Formula	Space group	Case	Method	Remark	Substitution energy [eV]
GaTiF$_5$	C2/c	Sc substituting for Ti (ScTi), 1 in 4	WC	doubtful: it includes the strain energy of another functional's geometry	-1.19
CaGeO$_3$ wollastonite	-	Bi substituting for Ge (BiGe) (site 2 of 3), 1 in 6	hybrid DFT (HSE06)	-	4.40
InHf$_2$N	P6$_3$/mmc	W substituting for Hf (WHf), 1 in 16	hybrid DFT (HSE06)	-	2.92
tetragonal TiSrO$_3$	-	Ag substituting for Ti (AgTi), 1 in 8	BEEF-vdW	-	11.08